DFT results

vdW-DF-cx run on AgPd₃(0001) slab (P6₃/mmc, no. 194), 4.6 Å thick film finished: calculated band gap = 0.00 eV
SevenNet-0 (machine-learned potential) run on Al₂CoIr(110) slab (P4/mmm, no. 123), 6.2 Å thick film finished: specific surface energy = 2.17 J/m²
HSE run on AlInLa (P6̄m2, no. 187) (remark: doubtful: it includes the strain energy of another functional's geometry) finished: formation energy from the elements = -0.60 eV atom⁻¹
PET-OMAD-S (machine-learned potential) run on Ga₅InSr₃Ba₂ (P6̄m2, no. 187), lead at the gallium position (3-fold site), substituted fraction x = 1/20 finished: substitutional energy = 0.03 eV
HSE run on Sn₅Cd₄GeO₁₆ (P1̄, no. 2), neutral oxygen vacancy defect (site 4 of 8), supercell size: 52 atoms finished: mean outward displacement of first-shell atoms from the defect site = 0.063 Å, largest displacement of a host atom = 0.429 Å
r²SCAN run on Al₃Pt₂Sr₂ (C2/m, no. 12) finished: average DOS within approximately ±0.4 eV of the Fermi level = 0.397 states/eV per atom, Voigt–Reuss–Hill shear modulus = 40.69 GPa, VRH Young's modulus = 103.4 GPa, Hill-averaged Poisson ratio = 0.271, isotropic aggregate VP = 4.333 km/s, polycrystalline shear wave velocity = 2.429 km/s
SevenNet-0 (machine-learned potential) run on NiSn (P6/mmm), (10-11) surface, 11.4 Å film finished: specific surface energy = 1.00 J/m²
r2SCAN-L run on Cu3Au-type Pt₃Ti, molybdenum at the titanium position, substituted fraction x = 1/8 finished: average DOS within approximately ±0.4 eV of the Fermi level = 0.721 states/eV per atom, spin polarisation in the vicinity of the Fermi level = 20.75 %, total spin magnetic moment of the cell = 2.708 Bohr magnetons, maximum local spin moment = 1.597 Bohr magnetons
r²SCAN run on GaNi₃Ca₂Ge₄ (P4̄m2, no. 115), neutral antisite nickel on the germanium sublattice (site 2 of 3), supercell size: 30 atoms finished: mean outward displacement of first-shell atoms from the defect site = -0.001 Å, largest displacement of a host atom = 0.158 Å
r²SCAN run on Ni₂LaGeN(100) slab (Cmcm, no. 63), 5.5 Å thick film finished: specific surface energy = 1.74 J/m²
v2-sregTM run on Cu₄Pt₅Mo (P4/mmm, no. 123), palladium at the platinum position (site 2 of 3), doped with 10% palladium finished: average DOS within approximately ±0.4 eV of the Fermi level = 0.859 states/eV per atom
Stillinger-Weber (force field) run on ordered HgS₀.₄Te₀.₆ (I4̄m2, no. 119) finished: Voigt–Reuss–Hill shear modulus = 16.33 GPa, VRH Young's modulus = 44.15 GPa, elastic stiffness constant C11 = 70.26 GPa, elastic stiffness constant C12 = 34.85 GPa, elastic stiffness constant C13 = 42.61 GPa, elastic stiffness constant C33 = 67.33 GPa
DFT-LDA run on IrTa (Pmma, no. 51), chromium at the iridium position (site 1 of 2), substituted fraction x = 1/12 finished: average DOS within approximately ±0.4 eV of the Fermi level = 0.813 states/eV per atom
r²SCAN run on AuBa₂N₂ (P1̄, no. 2), neutral barium vacancy defect, supercell size: 30 atoms finished: mean outward displacement of first-shell atoms from the defect site = 0.129 Å, largest displacement of a host atom = 1.145 Å
DFT-LDA run on Ga2NAs (R3m), (11-20) surface, 5.4 Å film finished: calculated band gap = 0.31 eV
SevenNet-l3i5 (machine-learned potential) run on CrTa₂S₆ (P3̄1m, no. 162) (remark: doubtful: it includes the strain energy of another functional's geometry) finished: alloy formation enthalpy from the P3̄m1 parent compounds TaS₂ and CrS₂ = -43.27 meV/atom
r2SCAN+SOC run on ordered In₀.₈Ga₀.₂N (Imm2, no. 44) finished: volume = 14.7 Å³ per atom
HSE run on ordered CdS₀.₄Se₀.₆(112̄0) slab (R3m, no. 160), 6.3 Å thick film finished: calculated band gap = 2.45 eV
SOGGA run on GaAgPt₂ (P4/mmm, no. 123), aluminum at the gallium position, substituted fraction x = 1/8 finished: average DOS within approximately ±0.4 eV of the Fermi level = 0.261 states/eV per atom
DFT-LDA run on TlScGeCl₆(112̄0) slab (P312, no. 149), 13.4 Å thick film finished: E_vac − E_CBM = 3.69 eV
PET-OMat-S+D3(BJ) (machine-learned potential) run on stannite SnCdCu₂Te₄, zirconium at the cadmium position, substituted fraction x = 1/4 finished: substitutional energy = 0.10 eV
BEEF-vdW run on Sr2TiPbO6 (P21/c), neutral Pb vacancy, 40-atom cell finished: calculated HOMO-LUMO energy gap ΔEHL = 0.577 eV
MACE-MPA-0 (machine-learned potential) run on TcRb₂Br₂I₄(110) slab (C2/m, no. 12), 12.3 Å thick film finished: specific surface energy = 0.02 J/m²
r²SCAN run on Zr₃Fe₂Si₄(010) slab (C2/m, no. 12), 3.9 Å thick film finished: electron work function = 3.66 eV
r²SCAN run on CsICl₆(112̄0) slab (R3̄m, no. 166), 20.0 Å thick film finished: E_vac − E_CBM = 5.05 eV
PET-OMat-S (machine-learned potential) run on BiGa₄In(112̄0) slab (P6/mmm, no. 191), 11.8 Å thick film finished: specific surface energy = 0.34 J/m²
GGA-PBEsol run on Ga₃Al₂N₃As₂ (C2, no. 5) finished: formation energy from the elements = -0.55 eV atom⁻¹
GGA-PBEsol run on Fe₂Ge, slab cut parallel to the (110) plane, approx. thickness 11 Å, Ru instead of the outermost Fe finished: net spin moment = 0.80 μB/atom
vdW-DF-cx run on IrRhCoAl3 (P4mm), Pt substituting for Ir, 1 in 4 finished: average DOS within approximately ±0.4 eV of the Fermi level = 0.370 states/eV per atom, spin polarisation in the vicinity of the Fermi level = 9.34 %, total spin magnetic moment of the cell = 1.468 Bohr magnetons, maximum local spin moment = 0.445 Bohr magnetons
r²SCAN run on CaB2SnO6 (R-3), neutral H interstitial, 40-atom cell (remark: doubtful: the result may have an error that comes from the set-up or the analysis) finished: maximum local spin moment = 0.135 Bohr magnetons
GGA-PBEsol run on W₂Nb (P3̄m1, no. 164), neutral tungsten vacancy defect (next to 3 Nb and 5 W), supercell size: 36 atoms finished: average DOS within approximately ±0.4 eV of the Fermi level = 0.588 states/eV per atom
SevenNet-0 (machine-learned potential) run on ordered Hg₀.₅Zn₀.₅S (R3m, no. 160) finished: volume = 23.5 Å³ per atom